## Mn3Fe2N3 in I4/mmm, j: 1.2, double counting: fixed, bands: r2scan, kelvin: 600, wavelength: 5000
r²SCAN+DMFT at 600 K with J = 1.2 eV, no U on the anions and a fixed double counting, paramagnetic, from the conductivity under 0.5 eV results
DMFT plasma frequency from the optical conductivity below 0.5 eV: 3.18 eV

## Na3Ti4O8 in R-3m, double counting: following, bands: r2scan, kelvin: 600, wavelength: 633
r²SCAN+DMFT at 600 K with no U on the anions, paramagnetic, from the conductivity under 0.5 eV results
DMFT plasma frequency from the optical conductivity below 0.5 eV: 2.38 eV

## Ni₂InO₄ in Fd-3m, cubic, u: 9.4, double counting: following, bands: r2scan, kelvin: 600, wavelength: 5000
r²SCAN+DMFT at 600 K with U = 9.4 eV and no U on the anions, paramagnetic, from the conductivity under 0.5 eV results
DMFT plasma frequency from the optical conductivity below 0.5 eV: 2.33 eV

## CuNi₂O₄ in Fd-3m, cubic
r²SCAN+DMFT at 600 K with no U on the anions, paramagnetic, from the conductivity under 0.5 eV results
DMFT plasma frequency from the optical conductivity below 0.5 eV: 2.88 eV